First-principles data

According to r2SCAN+rVV10, a (110)-oriented SrTiO3/SrHfO3 perovskite superlattice (1 cation planes alternating with 3, P21 cell under zero external stress) (remark: not checked against measurements) has an effective number of neighbours coordinating titanium of 5.3, a maximum displacement d_max of Ti from its ideal site of 0.16 Å, an avg. bond distance for Hf of 2.071 Å, a shortest Hf–X bond (X = any bonded atom) of 2.057 Å, an effective number of neighbours coordinating hafnium of 6 and a maximum displacement d_max of Hf from its ideal site of 0.05 Å.
At the r2SCAN+rVV10 level, Ti-substituted Pca2₁ HfO2, 12.5% of cation sites (εxx = εyy = 0% referred to the polar phase's (001) plane, this phase's own lowest-energy orientation, one SQS realization, Hf28Ti4O64) shows an effective number of nearest neighbors of Ti of 6.1, a mean bond length of titanium atoms of 2.020 Å, an effective number of nearest neighbors of Hf of 6.8, a mean bond length of hafnium atoms of 2.126 Å, an effective number of nearest neighbors of O of 3.4 and a mean bond length of oxygen atoms of 2.109 Å.